bare Mo(110) versus amorphous Si3N4 with 4.3 NH2 and 4.3 NH per nm², initial uptake of Mo(CO)6 after the inhibitor 2,2,6,6-tetramethyl-3,5-heptanedione (enol) (100 Pa; a layer with a one-molecule gap in each cell wherever it stays), precursor at 10 Pa / transition-state theory on rev-vdW-DF2//r2SCAN+rVV10 (no better than guessing on published processes) (remark: this method missed its lab check on sticking probabilities; first steps on ideal surfaces, not a film's selectivity; one patch of a glass that a learned potential made; the slab has a lower form; this approach missed its lab check on selectivity; uptake on Mo(110) may be too high) / log10 of the ratio of the uptake rate on Mo(110) to that on Si3N4 at 150 °C 13.2 / log10 of the ratio of the uptake rate on Mo(110) to that on Si3N4 at 250 °C 11.5 / log10 of the ratio of the uptake rate on Mo(110) to that on Si3N4 at 350 °C 10.3